compound  system  theory  remark  internuclear distance of the carbon-hydrogen bond [Å]  Δz above the uppermost heavy atom of the adsorbate-free surface [Å]
amorphous SiO2 bearing 4.1 OH groups per square nanometer  C atom (in a molecule with no bond to the surface; bonded to H and 2 N; C-N 1.33 Å) of intact adsorbed 1,2,4-triazole, adsorbate coverage of 0.69 per nm²  r2SCAN+rVV10  one small patch, and a learned potential made the glass; the surface is metastable, as it has a lower form  1.08  -0.3